Calculated properties

crystal  case  functional  remark  result
*CH₃C(CH)O → *CH₃C(C)O + *H on RuAl(100) (Al-terminated)  -  harmonic transition-state theory on r²SCAN+rVV10//rev-vdW-DF2  the same calculation in rev-vdW-DF2 missed its lab check on barriers; a much lower path may exist  log10 of the rate constant of the forward reaction in s⁻¹ at 200 °C -0.9; log10 of the rate constant of the forward reaction in s⁻¹ at 300 °C 1.5; log10 of the rate constant of the forward reaction in s⁻¹ at 400 °C 3.1; log10 kb (s⁻¹ per site, unit coverages) at 300 °C 3.8
reaction (CH3)2NNH2* → N(CH3)2* + NH2* on Ru(0001) precovered with 1.9 (EtCp) per nm²  1.59 nm² cell  harmonic transition-state theory on r²SCAN+rVV10//rev-vdW-DF2  the same calculation in rev-vdW-DF2 missed its lab check on clean surfaces' barriers; may be too fast, as any rise to the separated fragments isn't counted  log10 of the rate constant of the forward reaction in s⁻¹ at 200 °C 10.3; log10 of the rate constant of the forward reaction in s⁻¹ at 300 °C 10.8; log10 of the rate constant of the forward reaction in s⁻¹ at 400 °C 11.1
CH₂CHCHCH₂O(a) → CH₂CHCHCHO(a) + H(a) on the Rh(211) facet  -  harmonic transition-state theory on rev-vdW-DF2  this method missed its lab check on barriers  log10 of the rate constant of the forward reaction in s⁻¹ at 200 °C 9.7; log10 of the rate constant of the forward reaction in s⁻¹ at 300 °C 10.3; log10 of the rate constant of the forward reaction in s⁻¹ at 400 °C 10.7; log10 kb (s⁻¹ per site, unit coverages) at 300 °C 1.8
reaction MoH2Cp2* → MoHCp2* + H* on Mo(111)  -  harmonic transition-state theory on rev-vdW-DF2  this method missed its lab check on barriers; it probably has a faster way to split  log10 of the rate constant of the forward reaction in s⁻¹ at 200 °C 12.6; log10 of the rate constant of the forward reaction in s⁻¹ at 300 °C 12.7; log10 of the rate constant of the forward reaction in s⁻¹ at 400 °C 12.7; log10 kb (s⁻¹ per site, unit coverages) at 300 °C -1.1; log10 of the reactive sticking probability at 300 °C 0.0
on-surface decomposition Co(CH₃CH(CH₃)NCHCNCH(CH₃)CH₃)* → Co* + CH₃CH(CH₃)NCHCNCH(CH₃)CH₃* over Co/Si-terminated CoSi(100)  -  harmonic transition-state theory on optB88-vdW//rev-vdW-DF2  the same calculation in rev-vdW-DF2 missed its lab check on barriers  log10 of the rate constant of the forward reaction in s⁻¹ at 200 °C 1.9; log10 of the rate constant of the forward reaction in s⁻¹ at 300 °C 3.9; log10 of the rate constant of the forward reaction in s⁻¹ at 400 °C 5.4; log10 kb (s⁻¹ per site, unit coverages) at 300 °C 7.8
dissociation of adsorbed AlH₂Cl into AlHCl* and H* on Al-terminated θ-CuAl₂(001)  -  harmonic transition-state theory on rev-vdW-DF2  this method missed its lab check on barriers  log10 of the rate constant of the forward reaction in s⁻¹ at 200 °C 9.2; log10 of the rate constant of the forward reaction in s⁻¹ at 300 °C 9.9; log10 of the rate constant of the forward reaction in s⁻¹ at 400 °C 10.4; log10 kb (s⁻¹ per site, unit coverages) at 300 °C 10.8; log10 of the reactive sticking probability at 300 °C 0.0
SiHCH₃* → SiCH₃* + H* on Ru/Si-terminated RuSi(110) with the CsCl structure  -  harmonic transition-state theory on r²SCAN+rVV10//rev-vdW-DF2  the same calculation in rev-vdW-DF2 missed its lab check on barriers  log10 of the rate constant of the forward reaction in s⁻¹ at 200 °C 9.6; log10 of the rate constant of the forward reaction in s⁻¹ at 300 °C 10.3; log10 of the rate constant of the forward reaction in s⁻¹ at 400 °C 10.9; log10 kb (s⁻¹ per site, unit coverages) at 300 °C 10.0
CH₂CCHCH* → C₂H₂* + CH₂C* on Ir(111)  -  harmonic transition-state theory on RPBE//rev-vdW-DF2  -  log10 of the rate constant of the forward reaction in s⁻¹ at 200 °C 2.8; log10 of the rate constant of the forward reaction in s⁻¹ at 300 °C 4.6; log10 of the rate constant of the forward reaction in s⁻¹ at 400 °C 5.9; log10 kb (s⁻¹ per site, unit coverages) at 300 °C 1.2
reaction CH₂CH* → CH₂* + CH* on Al-terminated γ-TiAl(110)  -  harmonic transition-state theory on r²SCAN+rVV10//rev-vdW-DF2  the same calculation in rev-vdW-DF2 missed its lab check on barriers; the slab's lower magnetic state isn't used  log10 of the rate constant of the forward reaction in s⁻¹ at 200 °C 4.8; log10 of the rate constant of the forward reaction in s⁻¹ at 300 °C 6.3; log10 of the rate constant of the forward reaction in s⁻¹ at 400 °C 7.4; log10 kb (s⁻¹ per site, unit coverages) at 300 °C -2.1
Al(Me-amd)(C₂H₅)₂(ads) → Al(C₂H₅)₂(ads) + Me-amd(ads) on Al₃Sc(111) (Al/Sc-terminated)  Me-amd: N,N'-dimethylacetamidinate  harmonic transition-state theory on rev-vdW-DF2  this method missed its lab check on barriers  log10 of the rate constant of the forward reaction in s⁻¹ at 200 °C 11.2; log10 of the rate constant of the forward reaction in s⁻¹ at 300 °C 11.5; log10 of the rate constant of the forward reaction in s⁻¹ at 400 °C 11.8; log10 kb (s⁻¹ per site, unit coverages) at 300 °C 8.1; log10 of the reactive sticking probability at 300 °C 0.0
the reaction BCl* → B* + Cl* on Cu(111)  -  harmonic transition-state theory on r²SCAN+rVV10//rev-vdW-DF2  the same calculation in rev-vdW-DF2 missed its lab check on barriers  log10 of the rate constant of the forward reaction in s⁻¹ at 200 °C -2.8; log10 of the rate constant of the forward reaction in s⁻¹ at 300 °C -0.1; log10 of the rate constant of the forward reaction in s⁻¹ at 400 °C 1.8; log10 kb (s⁻¹ per site, unit coverages) at 300 °C 6.8
decomposition of adsorbed Al(CH₃CH(CH₂)CH₃)(CH₃O) to adsorbed Al(CH₃O) and CH₃CH(CH₂)CH₃ on aluminum-terminated Al₃Ta(110)  -  harmonic transition-state theory on r²SCAN+rVV10//rev-vdW-DF2  the same calculation in rev-vdW-DF2 missed its lab check on barriers; no saddle, and the path may rise further  log10 of the rate constant of the forward reaction in s⁻¹ at 200 °C 1.0; log10 of the rate constant of the forward reaction in s⁻¹ at 300 °C 3.1; log10 of the rate constant of the forward reaction in s⁻¹ at 400 °C 4.7; log10 kb (s⁻¹ per site, unit coverages) at 300 °C 12.6
reaction Ir(Cp)* → Ir* + (Cp)* on Al/Ir-terminated IrAl(110)  -  harmonic transition-state theory on r²SCAN+rVV10//rev-vdW-DF2  the same calculation in rev-vdW-DF2 missed its lab check on barriers; DFT didn't follow the whole path  log10 of the rate constant of the forward reaction in s⁻¹ at 200 °C -5.1; log10 of the rate constant of the forward reaction in s⁻¹ at 300 °C -2.1; log10 of the rate constant of the forward reaction in s⁻¹ at 400 °C 0.0; log10 kb (s⁻¹ per site, unit coverages) at 300 °C 8.8
loss of one F atom from adsorbed SiCl₃F to the surface, forming SiCl₃* and F*, on Si-terminated MoSi₂(112) in the tetragonal phase  -  harmonic transition-state theory on rev-vdW-DF2  this method missed its lab check on barriers  log10 of the rate constant of the forward reaction in s⁻¹ at 200 °C 1.1; log10 of the rate constant of the forward reaction in s⁻¹ at 300 °C 3.1; log10 of the rate constant of the forward reaction in s⁻¹ at 400 °C 4.4; log10 kb (s⁻¹ per site, unit coverages) at 300 °C -7.4; log10 of the reactive sticking probability at 300 °C -10.0
AlH₂Cl(a) → AlH₂(a) + Cl(a) on the W(110) facet  -  harmonic transition-state theory on optB88-vdW//rev-vdW-DF2  the same calculation in rev-vdW-DF2 missed its lab check on barriers; the barrier may be far too high, as the path may not begin at the reactant's lowest pose  log10 of the rate constant of the forward reaction in s⁻¹ at 200 °C 5.2; log10 of the rate constant of the forward reaction in s⁻¹ at 300 °C 6.5; log10 of the rate constant of the forward reaction in s⁻¹ at 400 °C 7.4; log10 kb (s⁻¹ per site, unit coverages) at 300 °C 7.2; log10 of the reactive sticking probability at 300 °C 0.0
the reaction CH2OH* → HCHO* + H* on Si-terminated CoSi2(111)  -  harmonic transition-state theory on RPBE//rev-vdW-DF2  -  log10 of the rate constant of the forward reaction in s⁻¹ at 200 °C 3.8; log10 of the rate constant of the forward reaction in s⁻¹ at 300 °C 5.3; log10 of the rate constant of the forward reaction in s⁻¹ at 400 °C 6.3; log10 kb (s⁻¹ per site, unit coverages) at 300 °C 4.2